PBEsol predicts that a single Ru adatom at a B step (with a triangular microfacet), with Bi in every third site of its edge, of Ru(0001) (remark: the same calculation in r2SCAN+rVV10 missed its lab check on barriers; the adatom is metastable, as it's lower once it enters or rearranges the surface; it may sink or react before it hops; functionals disagree on its spin; the added element's arrangement is assumed) has a hopping barrier on the upper terrace of 0.900 eV, a hopping barrier along the step's foot of 0.975 eV, a barrier for descending the step by a hop, from its upper edge of 0.965 eV, a Ehrlich-Schwoebel barrier by a hop (descent saddle less terrace saddle) of 0.524 eV, a barrier for descending the step by exchange, from its upper edge of 0.555 eV and a Ehrlich-Schwoebel barrier by exchange (descent saddle less terrace saddle) of 0.114 eV. HSE06 on r2SCAN+rVV10 geometries predicts that a rutile cell of 8 TiO2 formula units with 2 Ti replaced with Ga and 1 O atom removed (lowest-energy config. found, fully strained (110) epi film on IrO2, SG P1) (remark: not checked against measurements; for one orientation of the dopants) has a calculated band gap of 3.63 eV. BEEF-vdW on rescaled rev-vdW-DF2 geometries predicts that one boron atom incorporated in MnP-type RhSi at the silicon lattice site 4.2 Å below the (011) surface terminated by silicon (lattice constants ordered b < a < c) (remark: the same calculation in rev-vdW-DF2 missed its lab check on pure metals) has a substitution energy (B taken from gaseous BH3 minus 3/2 H2, Si returned to solid Si) of 0.99 eV. r2SCAN+rVV10 gives a surface Ge atom (bonded to 3 Ge, and to Si of the adsorbate; 0.5 Å below the adsorbate-free surface's top heavy atom) beside reacted SiHCl3 (split into Cl2HSi (on Ge) and Cl (on Ge)) on bare Ge(100), with buckled dimers (p(2×2)) (coverage 0.78 per nm²) (remark: other products may be lower) a shortest bond length Ge-Ge of 2.45 Å, a longest bond length Ge-Ge of 2.51 Å and a bond length Ge-Si (to the adsorbate) of 2.36 Å.